Simulation summary

Lu₂InSi₂ [Pbam, #55] | r²SCAN | net magnetization 0.0 μ_B/atom
β′-lithium nickel phosphate | r2SCAN+U+rVV10 | heat of formation -2.2 eV atom⁻¹
AuCO₃ [Cmcm, #63] | r²SCAN | volume 13 Å³ per atom
Zn2SiS4 [I-4] | a fit to the RPA's screening (on r2SCAN's bands) | inverse screening length 1.29 Å⁻¹
Mg₂ZnTe₃O₁₂ [P3̄1m, #162] | HSE | computed band gap in the presence of spin-orbit coupling 3.31 eV | crystallographic density D_x 5.74 g/cc | energy relative to competing phases 50 meV atom⁻¹
ScFeRh2 [Fm-3m], (111) surface | r²SCAN | electron work function 3.1 eV
KAl₃O₅(120) [P2₁2₁2₁, #19] | r²SCAN | surface energy γ 1.2 J m-2
CaIn2O4 [P4122], (100) surface | r²SCAN | surface energy γ 1.2 J m-2
ZnInSbTe(122) [Pmn2₁, #31] | r2SCAN+rVV10 | surface energy γ 0.5 J m-2
Mg₂PI(0001) [P3̄m1, #164] | r²SCAN | surface energy γ 0.0 J m-2
NP-LaPtSn, compare: structure | BEEF-vdW against the same structure | BEEF-vdW energy difference, this structure minus the lower one in its trial report 31 meV atom⁻¹
Ba₆Cd₂As₂S₅ [R3̄m, #166] | r2SCAN+rVV10 | net magnetization 0.0 μ_B/atom
CaHfN₂ [R3̄m, #166] | DD-r2SCANH with spin-orbit coupling | computed band gap 1.6 eV
orthorhombic perovskite GdRhO₃ | r²SCAN | mean specific surface energy of the Wulff polyhedron 1.76 J m-2 | equilibrium morphology flatness 1 | elongation of the Wulff polyhedron 1.08 | formation energy of a 5 nm nanoparticle -2.220 eV atom⁻¹
olivine-type beryllium aluminium oxide | r²SCAN | energy relative to competing phases -17 meV atom⁻¹
Dy₁₅H₄O₁₅F₁₁ [Cm, #8] | r²SCAN | crystallographic density D_x 8.30 g/cc | energy relative to competing phases 7 meV atom⁻¹
Mg9In14GeS32 [Cmm2] | HSE | computed band gap 2.2 eV
LiCa₅V₃O₉ [Cm, #8] | HSE | computed band gap 1.3 eV
GaAsSe [Pbam, #55] | r²SCAN | shear modulus μ 11 GPa | Young's modulus of elasticity 27 GPa
Ni₃SnGe [Pmma, #51] | r²SCAN | net magnetization 0.0 μ_B/atom
Lu₂HfS₅ [P1̄, #2] | an optimally tuned hybrid (PBE-based) | tuned percentage of short-range HF exchange 32.0 % | ⟨r²⟩ − ⟨r⟩² of the Wannier function used for tuning 2.28 Å²
lanthanum platinum borocarbide [I4/mmm, #139] | r²SCAN | volume 14 Å³ per atom
Sn₄SbTe₂ [R3̄m, #166], without spin polarization | r²SCAN | crystallographic density D_x 6.01 g/cc | cohesive energy (E_coh) 2.98 eV atom⁻¹ | electronic DOS g(E_F) 0.364 per eV per atom
Cs₂Cd₂Te₂S [C2/m, #12] | r2SCAN+rVV10 | bulk modulus K 21 GPa